{"formula": "monoclinic HfO₂", "sg": "P2₁/c, no. 14", "case": "Si-on-Hf substitution, charge -1, spin 1/2, about C1 symmetry", "xc": "r²SCAN on HSE06 geometries", "total hafnium spin population [electrons]": 0.05, "total oxygen spin population [electrons]": 0.34, "total silicon spin population [electrons]": 0.61}